First-principles data

Compound	System	Theory	Remark	Intrinsic coercive field from the path's steepest slope (forward) [MV/cm]	Intrinsic coercive field from the path's steepest slope (backward) [MV/cm]
Y-substituted polar orthorhombic Hf0.5Zr0.5O2 with Y on 12.5% of cation sites and 3.12% of the O sites vacant to compensate it	(111)-oriented film at 0% epitaxial strain, biaxial, one Hf14Zr14Y4O62 special quasirandom structure, uniform switching through the Pbcm phase, oxygen ions passing through the cation planes	r2SCAN+rVV10	this method missed its lab check; real films switch at far lower fields	21.7	29.5
La-substituted polar orthorhombic HfO2 with La on 6.25% of cation sites and 1.56% of the O sites vacant to compensate it	(001)-oriented film at -2% epitaxial strain, biaxial, one Hf30La2O63 special quasirandom structure, uniform switching through the Pbcm phase, oxygen ions passing through the cation planes	r²SCAN	the same calculation in r2SCAN+rVV10 missed its lab check; real films switch at far lower fields	19.2	17.2
Hf0.5Zr0.5O2 (Pca2₁)	(011)-oriented film at +1% epitaxial strain, biaxial, one Hf16Zr16O64 special quasirandom structure, uniform switching through the Pbcm phase, oxygen ions passing through the cation planes	r2SCAN+rVV10	this method missed its lab check; real films switch at far lower fields	15.3	15.5
Lu-substituted polar orthorhombic HfO2 with Lu on 6.25% of cation sites and 1.56% of the O sites vacant to compensate it	(111)-oriented film at +2% epitaxial strain, biaxial, one Hf30Lu2O63 special quasirandom structure, uniform switching through the Pbcm phase, oxygen ions passing through the cation planes	r²SCAN	the same calculation in r2SCAN+rVV10 missed its lab check; real films switch at far lower fields	20.6	19.6
Nd-substituted polar orthorhombic HfO2 with Nd on 6.25% of cation sites and 1.56% of the O sites vacant to compensate it	(001)-oriented film at -2% epitaxial strain, biaxial, one Hf30Nd2O63 special quasirandom structure, uniform switching through the Pbcm phase, oxygen ions passing through the cation planes	PBEsol	the same calculation in r2SCAN+rVV10 missed its lab check; real films switch at far lower fields	19.1	18.4